| compound | space group | method | remark | bulk modulus K [GPa] | lab value |
|---|---|---|---|---|---|
| Be2CdZnTe4 (beryllium cadmium zinc telluride) | I-4 | GGA-PBEsol | - | 52 | - |
| ZnCdMg2Se2S2 | Amm2 | GGA-PBEsol | - | 57 | - |
| Ta2VFeCo2 | C2/m | GGA-PBEsol | - | 262 | - |
| intermetallic TiPdZnAl | F-43m | GGA-PBEsol | - | 146 | - |
| InNbO4 | C2/m | r²SCAN | - | 166 | InNbO4 (wolframite, P2/c): bulk modulus = 179 GPa |
| intermetallic CaSc2Pd3 | P4/mmm | HSE | - | 80 | - |
| CdMgGe2P4 | I-4 | PET-OMAD-S (machine-learned potential) | - | 70 | - |
| ordered BeSe0.5S0.5 | Cmmm | PET-OMAD-S (machine-learned potential) | - | 79 | - |
| YLi2SbTe4 | P2/m | PET-OMAD-S (machine-learned potential) | - | 34 | - |
| intermetallic V2Co3 | I4/mmm | GGA-PBEsol | - | 239 | - |
| ordered Hg0.75Zn0.25S | R3m | SevenNet-0 (machine-learned potential) | - | 50 | - |
| CsKLi2Se2 (cesium potassium lithium selenide) | P4mm | GGA-PBEsol | - | 19 | - |
| Zn4Cs4As3P | Imm2 | GGA-PBEsol | - | 34 | - |
| TiRh2Ni | P4/mmm | GGA-PBEsol | - | 244 | - |
| intermetallic Zr5Ir | Cmmm | PET-OMat-S (machine-learned potential) | - | 108 | - |
| Sc3PdAl3Si2 (scandium palladium aluminum silicide) | P-62m | MACE-MPA-0 (machine-learned potential) | - | 102 | - |
| Ti2Rh2BiAs (titanium rhodium bismuth arsenide) | P-4m2 | optB86b-vdW | - | 146 | - |
| cubic SnCa2 | Fm-3m | PET-OMAD-S (machine-learned potential) | - | 42 | - |
| ordered W0.5Mo0.5Ru | Pmmm | GGA-PBEsol | - | 316 | - |
| Ba2Au3Si (barium gold silicide) | Pmm2 | GGA-PBEsol | - | 56 | - |
| MgTl2Se4 (magnesium thallium selenide) | R-3m | PET-OMAD-S+D3(BJ) (machine-learned potential) | - | 40 | - |
| ordered ReS1.25Se0.75 | P3m1 | rVV10 | - | 37 | - |
| Na2ScGaS4 (sodium scandium gallium sulfide) | I-4 | GGA-PBEsol | - | 28 | - |
| HfZrO | P3m1 | GGA-PBEsol | - | 182 | - |
| GaAl3P3Sb | Amm2 | GFN1-xTB (tight binding) | - | 71 | - |
| ZrRuFeGe (zirconium ruthenium iron germanide) | F-43m | HSE | - | 216 | - |
| intermetallic TiIr | P4/mmm | GGA-PBEsol | - | 250 | - |
| NbRu3Si4 (niobium ruthenium silicide) | R3 | GGA-PBEsol | - | 221 | - |
| KSbO2 | C2/c | GGA-PBEsol | - | 30 | - |
| intermetallic CsKAl2Pb2 | P4mm | r²SCAN | - | 15 | - |
| SrPbS2 (strontium lead sulfide) | P4/mmm | GGA-PBEsol | - | 57 | - |
| MgTi2W | P4/mmm | SevenNet-0 (machine-learned potential) | doubtful: it relaxed to a cell whose proportions differ from the given one's by over 8% | 93 | - |